Calculated properties

## α-Al2O3, magnesium–vacancy complex (Mg_Al–V_O), charge 0, spin 1/2, about C1 symmetry, nucleus: Al with 5 O at 1.79 to 1.98 Å, 3.72 Å from the atom with the most spin
PBEsol on HSE06 geometries results
e²qQ/h of ²⁷Al: 5.43 MHz
spin density integrated over the atom's Voronoi cell: 0.103 electrons

## wurtzite AlN (P6_3mc), hydrogen at an interstitial site, charge 0, spin 1/2, about C3v symmetry, nucleus: Al with 4 N at 1.88 to 1.90 Å, 3.96 Å from the atom with the most spin, mean of 3 alike
HSE06 results
remark: this charge is never the stable one
e²qQ/h of ²⁷Al: 1.76 MHz
nuclear quadrupole coupling asymmetry η: 0.26
spin density integrated over the atom's Voronoi cell: 0.011 electrons
atomic s spin population ρs (PAW sphere): 0.003 electrons
integrated p spin density inside the atomic PAW sphere: 0.006 electrons
d-orbital spin population in the atom's PAW sphere: 0.002 electrons